| Crystal | Space group | System | Method | Result |
|---|---|---|---|---|
| Mg15HgIn4 | P4/mmm | - | r²SCAN | formation energy -0.12 eV/atom |
| HfTi₃ intermetallic | P6/mmm | - | derived from ABINIT (r2SCAN) and from the RPA on formation and cohesion (on r2SCAN's orbitals) | RPA–DFT formation energy discrepancy 0.045 eV/atom |
| half-Heusler LiCdAs | - | - | r²SCAN | D_calc 5.21 g/cm³; energy relative to competing phases -73 meV/atom; crystal binding energy relative to isolated atoms 2.43 eV/atom |
| manganese gold nitride (Mn₇AuN₂) | P4/mmm | - | r²SCAN | theoretical bandgap 0.00 eV |
| cobalt gallium germanide (Co₄GaGe₃) | R3 | - | r²SCAN | site magnetic moment (max.) 0.89 Bohr magnetons; spontaneous magnetization 0.36 T; abs((N_↑ − N_↓)/(N_↑ + N_↓)) at E_F 100 %; energy change from FM to the most stable non-FM ordering 16 meV per magnetic atom |
| NdAu₃In₃ intermetallic | Pmmn | (013) surface | r²SCAN | electron work function 4.09 eV |
| barium aluminum oxide (Ba₃AlO₅) | I4/mcm | (112) surface | r²SCAN | electron work function 3.03 eV |
| As4 Hg1 Mg1 Si2 | I4̄ | - | r2SCAN+rVV10 | incompressibility 69 GPa |
| V3MoO6 | R3 | - | r2SCANh | magnetization M 0.00 μB/atom |
| strontium chromium fluoride (Sr₅Cr₃F₁₉) | P1 | - | r²SCAN | incompressibility 55 GPa |
| double perovskite Ba₂CoReO₆ | - | - | r2SCANh | site magnetic moment (max.) 2.62 Bohr magnetons; spontaneous magnetization 0.00 T; energy change from FM to the most stable non-FM ordering -23 meV per magnetic atom |
| Mg4 S1 Se2 Te1 | P4̄m2 | - | diffusion Monte Carlo on cohesion (with LDA's fixed nodes) | DMC atomization energy per atom 3.526 eV/atom |
| Ba3 Bi2 O9 Te1 (112̄0) surface | P3̄c1 | - | r²SCAN | surface energy per unit area 0.75 J/m2 |
| LaVOTe2 | C2/m | - | r2SCAN+rVV10 | magnetization M 0.44 μB/atom |
| Ge1 In2 N4 Zn1 | I4̄2m | - | r²SCAN | incompressibility 158 GPa |
| barium copper oxide (BaCu₄O₄) | P4/nbm | - | r²SCAN | D_calc 5.68 g/cm³; energy relative to competing phases 66 meV/atom; crystal binding energy relative to isolated atoms 4.33 eV/atom; DOS at the Fermi level 0.41 per eV per atom |